{"formula": "LaCoGe", "sg": "P4/nmm", "xc": "DFT (r2SCAN)", "calculated density [g/cm^3]": 7.15, "total density of states (TDOS) at E_F [per eV per atom]": 0.44}
{"formula": "K3Be2F7", "sg": "C2221", "xc": "r2SCAN+rVV10", "formation energy [eV per atom]": -3.3}